With rVV10, we obtain for a sheet of SnAs2Se2Te2 (remark: doubtful) an ionisation energy of 4.78 eV.
Calculations on a sheet of WTe2 (+0.5% biaxial strain in its plane) with optB86b-vdW yield an ionisation energy of 4.88 eV.
Calculations on a sheet of Al6Se5S with DFT-r2SCAN yield an ionisation energy of 6.08 eV.
With HSE06@PBE, we obtain for a sheet of MoSSe an ionisation energy of 5.69 eV.
Calculations on a sheet of MoSe2 (+1.2% uniaxial strain in its plane, at right angles to a shortest lattice vector) with HSE03 yield an ionisation energy of 5.63 eV.
With DFT-PBEsol, we obtain for a sheet of HfSnS4 an ionisation energy of 6.53 eV.
With DFT-r2SCAN, we obtain for an isolated sheet of InGaSSe (biaxial strain ε∥ = +1%) an ionisation energy of 6.19 eV.
Calculations on an isolated sheet of SrSnF2I2 (lattice fixed to that of CaSnF2I2) with DFT-PBEsol (remark: doubtful) yield an ionisation energy of 6.04 eV.
Calculations on an isolated sheet of In3Al2GaSe4Te2 (uniaxial strain of +0.75% parallel to the shortest primitive vector) with PBE+D4 yield an ionisation energy of 5.63 eV.
Calculations on an isolated sheet of MoSeTe with DFT-PBE (remark: doubtful) yield an ionisation energy of 5.51 eV.
With DFT-PBEsol, we obtain for an isolated sheet of ordered GaSe0.5S0.5 (biaxial strain ε∥ = +1%) (remark: doubtful) an ionisation energy of 6.16 eV.
With DFT-PBEsol, we obtain for an isolated sheet of CdI2 (biaxial strain ε∥ = +1.5%) an ionisation energy of 6.39 eV.
Calculations on an isolated sheet of ordered W0.5Mo0.5Te2 with DFT-HSE06 yield an ionisation energy of 5.08 eV.
Calculations on an isolated sheet of TiSnS4 (lattice fixed to that of ZrSnS4) with DFT-HSE06 yield an ionisation energy of 7.24 eV.
With DFT-r2SCAN, we obtain for an isolated sheet of ZrSnSe4 (biaxial strain ε∥ = +3%) an ionisation energy of 6.43 eV.
With PBE0@PBE, we obtain for an isolated sheet of MoTe2 an ionisation energy of 5.31 eV.
Calculations on an isolated sheet of InS with HSEsol yield an ionisation energy of 7.01 eV.
Calculations on an isolated sheet of ordered MoSe0.5S1.5 (+1.6% uniaxial strain along the shortest lattice vector, other dimensions fixed) with DFT-PBEsol yield an ionisation energy of 5.81 eV.
With DFT-HSE06, we obtain for an isolated sheet of AsSbSeTe2 an ionisation energy of 4.89 eV.
With HSE03, we obtain for an isolated sheet of SnGePCl (biaxial strain ε∥ = +0.75%) an ionisation energy of 5.75 eV.
Calculations on a sheet of MoW3Se8 (+2% biaxial strain in its plane) with HSE06@PBE yield an ionisation energy of 5.39 eV.
Calculations on a sheet of Mo2SSe3 with rSCAN (remark: doubtful) yield an ionisation energy of 5.92 eV.
Calculations on an isolated sheet of Ga4Te2SeS (biaxial strain ε∥ = +1.2%) with DFT (LDA) (remark: doubtful) yield an ionisation energy of 5.69 eV.
With DFT-PBE, we obtain for a sheet of SnBiSbTe4 an ionisation energy of 5.10 eV.